When one H2O molecule in La$_2$Si$_2$O$_7$ (amorphous) (at one cell's bottleneck, in a ring of 2 La, 3 Si and 5 O atoms, centred 1.6 Å from the nearest atom of the undisturbed glass, closest contact H to O 1.39 Å) is calculated with r2SCAN+rVV10 (remark: not checked against measurements; a learned potential made the glass; bonds of the glass change; for the intact gas, which may also react with the glass; a lower path may be missing), the percolation barrier for permeation through the glass, measured from the free gas is 1.00 eV, the overall diffusion barrier along the optimal minimum-energy path (MEP) through the glass, referenced to the lowest-energy site is 2.07 eV and the zero-point contribution to the permeation barrier is 0.08 eV.